formula, symmetry, case, method, remark, result
Bi8S9O3, P1, -, GGA-PBEsol, -, V/N 23.7 Å³ per atom
monoclinic PdLa4PS2, P2/m, -, PET-OMAD-S (machine-learned potential), -, V/N 25.8 Å³ per atom
rhombohedral ordered PbS0.5Te0.5, R3m, "(11-20) facet, 12.8 Å film", HISS, -, calculated electronic band gap 1.76 eV
monoclinic Ga3AlIn2P4As2, C2, -, HSE, -, calculated electronic band gap 1.70 eV
MnAuZn2, I-4m2, "(100) surface, 4.0 Å film", GGA-PBEsol, -, workfunction 4.30 eV
tetragonal CuPdSc2, P4/mmm, -, PET-OMAD-S (machine-learned potential), without LO-TO splitting, highest optical phonon frequency at Γ 259 cm-1
triclinic RbICl, P-1, "substitutional Na on the Rb site, 1 in 10", MACE-MPA-0 (machine-learned potential), -, substitution energy 0.66 eV
Zn2Ge3O8, -, "thin film exposing the (100) face, about 10 Å thick (on the ordered crystal's own axes), with Cd for the outermost Zn", HSE, -, electron affinity 2.35 eV